Calculated properties

| compound | space group | functional | calculated energy band gap [eV] |
|---|---|---|---|
| Au3Cu12Pt | P4/mmm | r²SCAN | 0.00 |
| Ba6Sb3As | P21/c | r2SCAN+rVV10 | 1.10 |
| ZrRhZnAl | F-43m | HSE06 | 0.00 |
| CsKMnBr4 | P21/m | HSE06 | 4.73 |
| orthorhombic perovskite HfCaO3 | - | HSE06 | 6.15 |
| C8H6N2S6 | P21/c | r2SCAN+rVV10 | 0.61 |
| ScCs2Te3O12 | R-3m | HSE06 | 0.00 |
| BiMgCa | I4/mmm | HSE06 | 0.00 |
| Cu2CeNa2Te4 | C2/m | HSE06 | 0.00 |
| InNi4Sc5 | P4/mmm | r²SCAN | 0.00 |
| MgTiVP3O12 | Cc | HSE06 | 2.61 |
| Li2SnB2O6 | P-3 | HSE06 | 5.73 |